Simulation summary

| formula | symmetry | case | theory | remark | result |
|---|---|---|---|---|---|
| wurtzite GaN co-doped with Mg on 4.17% of cation sites and O on 4.17% of anion sites | - | fully relaxed, single Ga46Mg2N46O2 SQS | LDA | not checked against measurements | longitudinal bulk acoustic wave velocity along the c axis, open circuit 8.04 km/s |
| fluorine-passivated wurtzite ZnO(10-10) with 11.9 fluorine atoms per nm² | - | reaction Zn* + 2 F* + NH3(g) → Zn vacancy + ZnF2(NH3)(g) at a top Zn atom (originally bonded to 4 F and 1 O), 1.34 nm² surface cell | RPBE//r2SCAN+rVV10 | not checked against measurements; the surface is metastable, as it has a lower form | overall reaction energy, normalised to the number of atoms removed 0.74 eV |
| 4H-silicon carbide | P63mc | complex formed by C-site B and the H interstitial (B_C–H_i), 4H polytype, charge 0, on the C site with 4 Si at 1.89 Å, atom: Si with 3 C at 1.88 to 1.91 Å and 1 B at 1.94 Å, 1.9 Å from the defect | HSE06 ΔSCF on r2SCAN geometries | such values missed their lab check; the frozen core may make Si's shifts 10 to 20% too large | Si 2p BE shift referenced to the same crystallographic site in the pristine host -0.48 eV; Si 2p XPS chemical shift vs. the mean of all silicon sites in the defect-free crystal -0.46 eV |
| wurtzite AlN containing 16.7 at.% gadolinium relative to total cations | - | (0001) film, εxx = εyy = 0%, single SQS cell (Al40Gd8N48) | GGA-PBEsol | not checked against measurements | a 3.234 Å; unit-cell dimension along the c axis 5.103 Å |
| amorphous In-Ga-Zn-O (In:Ga:Zn = 2:3:1) | - | Ga atom (bonded to 4 O; 3.37 Å from the defect) at an O vacancy holding one H (charge -1; as H on metal; the missing O was bonded to 1 In and 2 Ga; nearest metals Ga at 2.0 Å, In at 2.1 Å, Ga at 2.2 Å, Ga at 2.6 Å and Ga at 3.4 Å) | HSE06 on r2SCAN geometries | such values missed their lab check; a learned potential made the glass; it may ionize in a larger cell; metals trap two of the electrons, and in HSE06 such forms are almost never as stable as charge +1 | ⁷¹Ga quadrupolar coupling constant C_Q -9.5 MHz |
| non-crystalline Ga-Zn oxide of metal composition Ga:Zn = 1:1 | - | O atom (neighbours Ga at 1.83 Å (which has 2 O), Ga at 1.86 Å (4 O), Ga at 1.93 Å (5 O); 2.95 Å from the defect) at an O vacancy holding one H (charge 0; as H on metal; the missing O was bonded to 2 Ga and 1 Zn; nearest metals Ga at 1.6 Å, Ga at 1.9 Å, Zn at 2.5 Å, Zn at 3.0 Å and Zn at 3.3 Å) | HSE06 on r2SCAN geometries | a learned potential made the glass; this form is never the stable one in HSE06 | local s spin magnetization inside the PAW sphere 0.005 electrons; on-site p spin magnetisation within the PAW radius 0.062 electrons |
| Hf-N bond-breaking reaction in wet etching of an oxidized hafnium nitride surface (modeled as the cluster Hf(OH)3-NHHf(OH)3) by aqueous H3PO4 | - | extra explicit H2O: 3, etchant: 1 mol/L, path: alternative to lowest found, mechanism: metal binds incoming group first | ωB97M-V/C-PCM//B3LYP-D4 | this method missed its lab check; rough, as a constrained structure stands in for a saddle; the metal has fewer neighbors than in many solids, so may react far more easily than its film; the metal may hold too few waters; ωB97M-V's barriers on metals are below measured ones; forms with a further bridge, which can be much lower, were left out | free energy of activation ΔG_act (25 °C, max. rise from reactants or any prior minimum) 71.9 kJ mol⁻¹ |
| low-density a-InGaZnO4 model with ρ = 4.75 g·cm⁻³ | - | O atom (bonded to 3 Ga; to 3 Ga and 1 Zn without the defect; 3.75 Å from the defect) at interstitial H (charge -1; as H on metal; nearest metals In at 1.9 Å, In at 1.9 Å, Ga at 3.2 Å, Ga at 3.2 Å and Zn at 3.3 Å) | r²SCAN | not checked against measurements; a learned potential made the glass; usually not the lowest form at this charge; includes a lasting rearrangement of the glass; without the cell's charged background, about 0.2 eV higher per unit of positive charge; with the core hole its sign may differ | initial-state O 1s core-level binding energy shift relative to the O average in the defect-free film 0.52 eV; defect-induced initial-state shift in the O 1s binding energy of the same atom -0.74 eV |
| regular zinc-oxygen bond near the interface of amorphous HfO2 on amorphous InGa3Zn2O8 | - | 0.3 Å into the amorphous HfO2 from interface 1, total charge 0, reaction: Zn-O + H2 → Zn-H + H-O | HSE06 + transition-state theory with a kT/h prefactor | one path at one site in one model; the bonds that change differ from those named; an end point may not be fully relaxed; may include a change elsewhere in the stack; the end differs between HSE06 and r2SCAN; not checked against measurements | decadic logarithm of the ZPVE-corrected rate constant of the reverse reaction in s⁻¹ at 125 °C 8.2; decadic logarithm of the ZPVE-corrected rate constant of the reverse reaction in s⁻¹ at 400 °C 10.3 |
| C at the asymmetric 33.6° grain boundary (-2 -13 5)/(-3 -3 2) (Σ33) in bcc Mo | - | lowest arrangement found, 2.86 solute atoms per nm² | PBEsol + Landauer transport | the same calculation in r2SCAN missed its lab check on pure metals' clean boundaries; a lower structure may exist | added area-specific resistance vs. the undoped boundary 0.163 fΩ m²; resistance-area product 0.976 fΩ m²; average reflection probability R for electrons incident from the (-2 -13 5) grain 55.4 %; average reflection probability R for electrons incident from the (-3 -3 2) grain 54.7 %; Landauer G/A 0.5640 ×10¹⁵ S/m² |
| silicon (100) surface in the 2×1 reconstruction with one hydrogen atom bonded to each dimer atom | - | Ta atom (bonded to 5 F and H) of intact adsorbed TaF5, surface concentration Γ = 0.85 nm⁻² | r2SCAN ΔSCF on r2SCAN+rVV10 geometries | not checked against measurements; less sure for a transition metal in a compound | initial-state component of the Ta 4f7/2 binding energy shift with respect to Ta coordinated by 5 F atoms in gaseous TaF5 -0.57 eV |
| the gas-phase reaction CH3CH(CH3)NCHCHNC(CH2)CH3 → CH3C(CH2)NCHCHNH + CH3CHCH2 | - | - | r2SCAN+rVV10//PBE0-D3(BJ) | not checked against measurements | reaction enthalpy at 298 K 102.3 kJ mol⁻¹ |
| boron phosphide (BP) | F-43m | substitutional Te solute on the P site at a coherent (111) twin boundary, rotational twin, charge state +1 | PBEsol on rescaled r2SCAN geometries (VASP) | not checked against measurements; uncertain by about 0.005 eV from the potential step across the fault | dopant segregation energy at the site closest to the fault plane, taken from the side of the polar fault with the lower dopant energy, negative values meaning segregation is favored -0.050 eV |
| [SnF(H2O)3]⁺(aq) = [SnF(OH)(H2O)2](aq) + H⁺(aq) | - | - | ωB97M-V/SMD//B3LYP-D4 with no outer waters and a literature proton hydration energy | this method missed its lab check; the method's mean absolute error on like measurements is 4.1 log units | pKa value at 25 °C 1.6; ΔG° of reaction at 25 °C 9.3 kJ mol⁻¹ |
| non-crystalline In-Ga oxide of metal composition In:Ga = 2:1 | - | In atom (bonded to 5 O; to 6 O without the defect; 2.81 Å from the defect) at interstitial H (charge +1; as a hydroxyl; nearest metals Ga at 2.4 Å, In at 2.4 Å, Ga at 2.6 Å, Ga at 2.6 Å and In at 2.8 Å) | r²SCAN | not checked against measurements; a learned potential made the glass; includes a lasting rearrangement of the glass; without the cell's charged background, about 0.2 eV higher per unit of positive charge; with the core hole its sign may differ | initial-state In 1s core-level binding energy shift relative to the In average in the defect-free film 0.24 eV; defect-induced initial-state shift in the In 1s binding energy of the same atom 0.02 eV |
| wurtzite cadmium sulfide | P63mc | Cu interstitial (Cu_i) | DD-RSH-CAM | - | r_min(Cu–S), charge state q = +2 2.26 Å; r_min(Cu–S), charge state q = +1 2.32 Å |